{"formula": "orthorhombic HfReS2Te2", "sg": "No. 44", "case": "+1% biaxial strain in the (001) plane", "xc": "DFT (PBE)", "lattice constant a [Å]": 6.961, "lattice constant b [Å]": 8.238, "lattice constant c [Å]": 10.58, "density [g/cm³]": 7.488, "mean distance to the nearest neighbour [Å]": 2.549, "shortest distance from Hf to its first shell of neighbours [Å]": 2.439}